Simulation summary

clean α-Al2O3(0001), Cl atom (in Cl2Si; bonded to Si, and to Al of the surface; Cl-Si 2.17 Å, Cl-surface Al 2.39 Å) of the adsorbed product of the step SiCl3* → SiCl2* + Cl* (earlier: Si2Cl6 dissociates at its bond to SiCl3; SiCl3 = trichlorosilyl), coverage 0.73 per nm² by HSE06 ΔSCF on r2SCAN+rVV10 geometries (remark: not checked against measurements; the product may have lower forms) -> core-level Cl 2p3/2 binding-energy shift (relative to Cl bonded to Si in gaseous Si2Cl6) -0.49 eV
bare amorphous HfO2 substrate, Cl atom (bonded to Hf of the surface) of reacted HfCl4 (split into Cl3Hf (on Hf and O) and Cl (on Hf)), coverage 0.84 per nm² by HSE06 ΔSCF on r2SCAN+rVV10 geometries (remark: not checked against measurements; one small patch, and a learned potential made the glass; other products may be lower) -> core-level Cl 2p3/2 binding-energy shift (relative to Cl bonded to Hf in gaseous HfCl4) -3.04 eV